Calculated properties

- TaCrIr6 [P4/mmm]: MACE-MPA-0 (machine-learned potential) (remark: without LO-TO splitting) highest Γ-point phonon frequency 216 cm-1
- RbCuGeF6 [P312]: PET-MAD-S 1.6 (machine-learned potential) (remark: without LO-TO splitting) highest Γ-point phonon frequency 586 cm-1